EuCdSn (space group P63mc), (10-10)-oriented surface, 16.9 Å slab by DFT (PBEsol) (remark: doubtful) → DOS near EF (about ±0.2 eV) 2.216 states/eV per atom
Rh5Zn4Si (space group P4/mmm), (101)-oriented surface, 8.7 Å slab by HISS → DOS near EF (about ±0.2 eV) 0.300 states/eV per atom
Ti4TaMn (space group C2/m), (010)-oriented surface, 8.9 Å slab by DFT (PBEsol) → DOS near EF (about ±0.2 eV) 1.259 states/eV per atom
YbAu2 (space group I4/mmm), (110)-oriented surface, 10.3 Å slab by DFT (PBEsol) (remark: doubtful) → DOS near EF (about ±0.2 eV) 5.015 states/eV per atom
LuCuSi (space group P63/mmc), (11-20) surface, 6.1 Å film by DFT (r2SCAN) → DOS near EF (about ±0.2 eV) 0.776 states/eV per atom
TaNb11 (space group Immm), (001) surface, 9.8 Å film by DFT (PBEsol) → DOS near EF (about ±0.2 eV) 1.008 states/eV per atom
Mg2Ga2Al3 (space group C2/m) by vdW-DF3-opt1 → DOS near EF (about ±0.2 eV) 0.292 states/eV per atom
Ti3Cu4Si2 (space group P-62m), (10-10)-oriented surface, 5.2 Å slab by DFT (r2SCAN) → DOS near EF (about ±0.2 eV) 0.899 states/eV per atom
La3Ti2N6, (101) slab, ca. 8 Å thick, in the ordered crystal's own setting, outermost Ti sites occupied by Zr by DFT (r2SCAN) → DOS near EF (about ±0.2 eV) 0.343 states/eV per atom
Zr4SiC2P (space group P-6m2) by OFR2 → DOS near EF (about ±0.2 eV) 0.333 states/eV per atom
ordered Sb2Se1.5Te1.5 (space group Immm), (010)-oriented surface, 9.1 Å slab by hybrid DFT (HSE06) → DOS near EF (about ±0.2 eV) 0.383 states/eV per atom
LaRhNiSi2 (space group I-4m2) by DFT (LDA) → DOS near EF (about ±0.2 eV) 0.925 states/eV per atom
PtTe, (101) slab, film thickness ~14 Å by vdW-DF-cx → DOS near EF (about ±0.2 eV) 0.099 states/eV per atom
ScPd7Ge2, (100) slab, ≈8-Å-thick layer, indices in the ordered crystal's lattice basis by DFT (r2SCAN) → DOS near EF (about ±0.2 eV) 0.365 states/eV per atom
VW3 (space group Fm-3m), (110) surface, 8.8 Å film by DFT (LDA) (remark: doubtful) → DOS near EF (about ±0.2 eV) 0.673 states/eV per atom
YSc2Te4 (space group C2/m), (001)-oriented surface, 6.4 Å slab by r2SCAN+SOC → DOS near EF (about ±0.2 eV) 0.509 states/eV per atom
Ni6In2SnSb (space group P-6m2) by DFT (PBEsol) → DOS near EF (about ±0.2 eV) 0.594 states/eV per atom, Voigt–Reuss–Hill shear modulus 54.55 GPa, VRH Young's modulus 145.0 GPa, elastic tensor component C11 228.1 GPa, elastic tensor component C12 146.6 GPa, elastic tensor component C13 65.30 GPa
Rh2NiAl4 (space group R-3m) by r2SCAN+rVV10 → DOS near EF (about ±0.2 eV) 0.268 states/eV per atom
BaRh2B2 (space group I4/mmm) by HISS+SOC → DOS near EF (about ±0.2 eV) 0.159 states/eV per atom
TiNb2C (space group P63/mmc) by DFT (r2SCAN) → DOS near EF (about ±0.2 eV) 1.085 states/eV per atom
Sc4Pd2AgIn (space group R-3m), (10-10) surface, 5.5 Å film by r2SCAN+rVV10 → DOS near EF (about ±0.2 eV) 0.759 states/eV per atom
Sc3Ga (space group Pm-3m), (111)-oriented surface, 10.0 Å slab by DFT (PBEsol) → DOS near EF (about ±0.2 eV) 1.597 states/eV per atom
Ti2TaNi (space group P4/mmm), (110)-oriented surface, 8.4 Å slab by WC → DOS near EF (about ±0.2 eV) 1.296 states/eV per atom
V3Ag2 (space group I4/mmm), (110)-oriented surface, 6.4 Å slab by HISS → DOS near EF (about ±0.2 eV) 0.435 states/eV per atom